* AgCu5(110) slab (space group P4/mmm), 5.6 Å film: r2SCAN meta-GGA average nearest-neighbour interatomic distance 2.482 Å, geometric slab thickness excluding atomic radii 4.142 Å, minimum interatomic distance 2.418 Å
* YSc2InN4(110) slab (space group Imma), 11.5 Å film: r2SCAN meta-GGA valence band maximum below the vacuum level 3.88 eV
* ordered Fe5Ga0.5Al2.5 (space group C2): HSEsol mean density of states in a window of roughly ±0.4 eV centred on EF 0.328 states/eV per atom, spin polarisation in the vicinity of the Fermi level -47.68 %, highest spin magnetic moment among all atomic sites 2.880 μ_B
* CuPd6AuSn4 (space group P-3m1), Ag substituting for Au, 1 in 4: HSEsol mean density of states in a window of roughly ±0.4 eV centred on EF 0.258 states/eV per atom
* TiNbV4 (space group F-43m), substitutional zirconium impurity at the niobium site (Zr_Nb), 1 in 4: BLYP (remark: doubtful: it includes the strain energy of another functional's geometry) substitution energy E_sub 0.27 eV
* La3As2S (space group P-3m1): GGA-PBEsol calculated energy band gap 0.00 eV
* HfPo (space group P63/mmc): WC E_f -0.12 eV atom⁻¹
* LaZnAl(010) slab (space group Pnma), 9.3 Å film: HSE06 hybrid DFT mean density of states in a window of roughly ±0.2 eV centred on EF 0.427 states/eV per atom